Crystal & Symmetry & System & Method & Theoretical band gap E$_{g}$ [eV] \\
\hline
tetragonal KTlCl$_{4}$ & I4$_{1}$/a & (101) face, 12.6 Å film & DFT (PBEsol) & 2.52 \\